r2SCAN meta-GGA predicts that Ta2MnPd9 (P4/mmm) has a net spin moment of 0.00 Bohr magnetons per atom. r2SCAN meta-GGA predicts that BaBe8As6 (R-3) has an energy above hull (E_hull) of 71 meV/atom, a cohesion energy of 3.62 eV atom⁻¹ and a density ρ of 4.10 g/cm³. HSE06 hybrid DFT predicts that monoclinic CsFeZrSe3 (No. 11) has a calculated E_g^dir of 0.96 eV. r2SCAN meta-GGA predicts that tetragonal Co2NiGe (No. 123) has a formation energy from the elements of -0.07 eV atom⁻¹. r2SCAN meta-GGA gives tetragonal Sr5Zn2In (No. 140) a g(E_F) of 0.62 per eV per atom. HSE06 hybrid DFT gives spinel ZnGa2O4 (No. 227) a calculated band gap of 4.40 eV. r2SCAN+rVV10 gives Hg2TcCl8 (C2/m) an electron effective mass along the b axis of 8.2 m_0 and a m_e* at 12° from c of 24 m_0. r2SCAN meta-GGA predicts that orthorhombic FeCoGe4 (No. 65) has a net spin moment of 0.17 Bohr magnetons per atom.